When Mo at the [1-210](10-13) STGB in hcp Ru (tilt axis [1-210], boundary plane (10-13)) (one impurity atom per 0.67 nm²) is calculated with DFT (PBEsol) (remark: the same calculation in r2SCAN missed its lab check), the segregation energy at the most stable site, relative to a substitutional site in bulk Ru (negative = favorable segregation) is -0.28 eV.